Simulation summary

Within DFT (r2SCAN), orthorhombic Gd2Cr3O12 [Pba2] is found to have a bulk modulus of 44 GPa.